Simulation summary

A neutral Sr vacancy defect (next to 1 Cd, 4 Ge and 3 Hg) in ordered Sr2Hg0.5Cd0.5Ge (space group No. 166) (32 atoms/cell) was studied in rSCAN, where its theoretical highest occupied to lowest unoccupied eigenvalue gap equals 0.000 eV.